DFT results

P diffusion along the coherent interface of Rh(111) with Ru(0001), matched at 1:1 surface cells, rotated by 0°, Ru strained by -0.6% and -0.6%; GGA-PBEsol (remark: the same calculation in r2SCAN missed its lab check; an idealized interface); migration barrier of the pair of substitutional P and a vacancy on Rh sites (along [-101]) 0.66 eV; migration barrier of the pair of substitutional P and a vacancy on Rh sites (along [1-21]) 0.66 eV; migration barrier of the P interstitial or interstitialcy (along [-101]) 2.07 eV; migration barrier of the P interstitial or interstitialcy (along [1-21]) 2.07 eV